{"formula": "(11-20) intermetallic AuCu2InSn4 surface", "sg": "P-3m1, #164", "case": "thickness t = 10.8 Å", "xc": "r2SCAN meta-GGA", "N(E) within ~0.2 eV of EF [states/eV per atom]": 0.404}
{"formula": "(10-10) intermetallic CoPd surface", "sg": "P-3m1, #164", "case": "thickness t = 6.8 Å", "xc": "HSE06 hybrid DFT", "N(E) within ~0.2 eV of EF [states/eV per atom]": 0.396, "spin polarization near EF [%]": -37.74, "largest on-site spin moment [μB]": 2.279}
{"formula": "(110) intermetallic CoCu2Al4 surface", "sg": "C2/m, #12", "case": "thickness t = 7.9 Å", "xc": "HISS", "N(E) within ~0.2 eV of EF [states/eV per atom]": 0.281}
{"formula": "MnPt2Zn8", "sg": "Immm", "case": "(010) surface, 10.5 Å film", "xc": "DFT (PBEsol)", "remark": "not the ground state", "N(E) within ~0.2 eV of EF [states/eV per atom]": 0.396, "largest on-site spin moment [μB]": 3.518}
{"formula": "intermetallic Fe7Ga3", "sg": "C2/m, #12", "xc": "r2SCAN meta-GGA", "N(E) within ~0.2 eV of EF [states/eV per atom]": 0.436, "spin polarization near EF [%]": -19.66, "largest on-site spin moment [μB]": 2.666}
{"formula": "magnesium nickel silicide (MgNiSi)", "sg": "Pnma, #62", "case": "(010) slab, thickness t = 11.9 Å", "xc": "r2SCAN meta-GGA", "N(E) within ~0.2 eV of EF [states/eV per atom]": 0.394}
{"formula": "tantalum molybdenum oxide (TaMoO4)", "sg": "Cmmm, #65", "case": "(100) slab, thickness t = 3.5 Å", "xc": "HISS", "remark": "doubtful: the k-mesh, or the interpolation on it, may be too coarse", "N(E) within ~0.2 eV of EF [states/eV per atom]": 0.049}
{"formula": "(001) η-Sn4Au surface", "sg": "Ccce, #68", "case": "thickness t = 9.8 Å", "xc": "r2SCAN meta-GGA", "remark": "doubtful", "N(E) within ~0.2 eV of EF [states/eV per atom]": 0.396}